First-principles data

## TS2 of the aqueous ScCl₂(H₂O)-OSc(OH)₂(H₂O) + HF + H₃O⁺ reaction (Sc–O cleavage, cluster model of Sc₂O₃), 3 further explicit waters, etchant at 1 mol/L, its parts already together, a path on which the metal first binds the new group; at this point: Sc-O breaks
ωB97M-V/SMD//B3LYP-D4 results
Sc-O Wiberg bond order (bond to the leaving group): 0.10
charge of the central Sc in Knizia's intrinsic atomic orbital scheme: 1.22 e
partial charge on the leaving oxygen from intrinsic atomic orbital analysis: -0.83 e

## third intermediate in the aqueous cleavage of the Sc-O bond of ScF2(H2O)-OSc(OH)2(H2O) (a cluster model of Sc2O3) by H2O2 (keeping its O-O bond), 3 further explicit waters, etchant at 1 mol/L, a path on which the metal first binds the new group; at this point: with the bond whole and a new group other than water on the metal
ωB97M-V/SMD//B3LYP-D4 results
Sc-O Wiberg bond order (bond to the leaving group): 0.44
charge of the central Sc in Knizia's intrinsic atomic orbital scheme: 1.40 e
partial charge on the leaving oxygen from intrinsic atomic orbital analysis: -0.82 e